Simulation summary

| compound | space group | system | method | remark | result | experiment |
|---|---|---|---|---|---|---|
| Li2Mg(CO3)2·2H2O | P21/c, no. 14 | - | r2SCAN+rVV10 | - | shear modulus 23 GPa; Young's modulus 58 GPa | - |
| La5O5(O2)3 | Cm, no. 8 | - | r2SCAN | - | energy of formation -2.88 eV per atom | - |
| CsGa(SeO4)2 (001) surface | C2/m, no. 12 | - | r2SCAN+rVV10 | about 3.0 eV more on a face of like energy | semilocal electron affinity 1.64 eV; semilocal ionisation energy 5.45 eV | - |
| zinc tin diphosphide | Cm, no. 8 | - | r2SCAN | - | density 4.52 g/cm³; energy above competing phases 12 meV/atom; cohesive energy 3.14 eV/atom | ZnSnP2 (chalcopyrite, I-42d): density 4.52 g/cm³ (298 K, X-ray) |
| Cs3K3Mg5F16 | I4mm, no. 107 | - | HSE06 | - | calculated least direct gap 8.74 eV | - |
| Pd2PtSe3 | P42/mbc, no. 135 | neutral vacant Se site (VSe) | r2SCAN | - | change of the net moment by a vacancy 0.00 μB | - |
| Zr2Ti19Al39 | Pmm2 | (001) surface | r2SCAN | - | surface energy 1.58 J/m² | - |
| CaNiO2 | R-3m, no. 166 | - | r2SCAN+U | - | shear modulus 88 GPa; Young's modulus 223 GPa | - |
| TiPt5Si | P4/mmm, no. 123 | - | PBEsol | - | bulk modulus 251 GPa | - |
| ErMo15C8 | P1 | - | PBEsol | 4f moments left out | net moment 0.00 μB per atom | - |
| KMn3Sb4 (10-13) surface | P-3m1, no. 164 | - | r2SCAN | - | work function 3.96 eV | - |
| Pd6Ge2Bi | P-62m, no. 189 | - | r2SCAN+rVV10 | - | net moment 0.00 μB per atom | - |